Calculated properties

Task: estimate the r2SCAN+U result for TiCr₂O₅ (Cmcm).
Answer: degree of cancellation of the positive thermal expansivity contribution by negative-γ phonon modes at T = 300 K (Hubbard-corrected r2SCAN) 4 % and mean linear CTE at 300 K (r2SCAN+U, full QHA) 4.9 ppm/K

Q: What does r2SCAN+U give for MnNiNd₂O₆ (P2₁/c)?
A: The degree of cancellation of the positive thermal expansivity contribution by negative-γ phonon modes at T = 300 K (Hubbard-corrected r2SCAN) is 0.00 %, the mean linear CTE at 300 K (r2SCAN+U, full QHA) is 7.0 ppm/K and the thermoelastic relaxation strength at 300 K (r2SCAN+U) is 7.46 parts per thousand.

Task: estimate the r2SCAN+U result for Mn3V2O8 (Cmce).
Answer: degree of cancellation of the positive thermal expansivity contribution by negative-γ phonon modes at T = 300 K (Hubbard-corrected r2SCAN) 1 %, mean linear CTE at 300 K (r2SCAN+U, full QHA) 9.1 ppm/K and thermoelastic relaxation strength at 300 K (r2SCAN+U) 8.71 parts per thousand